Calculations on the W–vacancy complex (W_{Hf}–V_{O}) in HZO (Pc) (polar orthorhombic phase, Hf and Zr in alternate (001) planes, charge 0, spin 1, on the O site with 2 Hf and 2 Zr at a mean 2.19 Å, about C1 symmetry, nucleus: W with 6 O at 2.07 to 2.17 Å, part of the defect and with the most spin) with DD-PBE0 on HSE06 geometries (remark: transition-metal guests' couplings missed their lab check; much of the isotropic part may be the PAW potential's error; the PAW potential made test molecules' isotropic parts too large; the orbital term is left out, and may be large; the isotropic part lacks core polarization) yield an isotropic ¹⁸³W hyperfine coupling a of -171 MHz.